amorphous SiO2 with 4.1 OH per nm², reaction O-[C3H9Si]* + MoCp2H2 → O-MoH(C5H5)2* + [C3H9Si]H (MoCp2H2 = bis(cyclopentadienyl)dihydridomolybdenum) at a full inhibitor layer of (dimethylamino)trimethylsilane (bound by SiMe3(NMe2) + H* → SiC3H9* + C2H7N; 2.8 per nm²), 1.45 nm² cell, gas at 10 Pa / transition-state theory on HSE06-D3(BJ)//r2SCAN+rVV10 (remark: not checked against measurements; a spectator ligand has slipped on or left its metal; one patch of a glass that a learned potential made; the slab has a lower form; with estimated vibrations) / Arrhenius activation energy of the reaction from the adsorbed state at 250 °C 3.75 eV / decadic logarithm of the rate coefficient in s⁻¹ for reaction out of the adsorbed state at 250 °C -23.4 / log10 k$_{r}$ (reverse reaction, k$_{r}$ in s⁻¹) at 250 °C -4.3 / log10 of the reaction probability at 250 °C -35.3